r²SCAN predicts that Sn4AuAg3Sr2 (space group P-4m2) has a mean Bader charge (Sr) of 1.43 e, a mean Bader charge (Ag) of -0.56 e, a mean Bader charge (Au) of -0.94 e and a mean Bader charge (Sn) of -0.06 e.